Within DFT-r2SCAN, the (100) surface of epsilon-FeSi-type nickel monosilicide (outermost layer NiSi, subsurface NiSi) is found to have a tensile surface stress averaged over directions of 4.8 N/m.